Compound  Symmetry  Case  Method  Remark  Result  experimental value
hexagonal ScHTe  No. 187  -  HSE  -  calculated smallest direct gap 1.19 eV  -
rhombohedral CrCoO3  No. 161  -  GGA-PBE  -  calculated smallest direct gap 0.18 eV  -
Cl2·2H2O  P21/c  -  r²SCAN  -  calculated smallest direct gap 3.40 eV  -
orthorhombic NiFeO5As  No. 62  -  r2SCAN+U  -  calculated smallest direct gap 2.40 eV  -
monoclinic W2AgErO8  No. 12  -  HSE  4f levels left out  calculated smallest direct gap 4.59 eV  -
orthorhombic MgYCsTe3  No. 63  -  HSE  -  calculated smallest direct gap 2.58 eV  -
rhombohedral Ce2SeF4  No. 166  -  r²SCAN  -  calculated smallest direct gap 0.92 eV  -
BaLa2ZnO5  I4/mcm  -  r²SCAN  -  calculated smallest direct gap 3.90 eV  -
cubic BeCuP  No. 216  -  HSE  -  calculated smallest direct gap 2.31 eV  -
monoclinic Pb2Rb2S3  No. 15  -  HSE  -  calculated smallest direct gap 2.54 eV  -
monoclinic HfLi2O3  No. 15  -  r2SCAN0  -  calculated smallest direct gap 7.30 eV; mass per unit volume 6.78 g/cm^3; ΔE vs. competing phases -19 meV atom⁻¹  HfLi2O3 (Cc): density = 6.54 g/cm³ (directly measured, not X-ray density)
monoclinic Bi2CsF7  No. 9  no spin  r²SCAN  -  calculated smallest direct gap 5.32 eV  -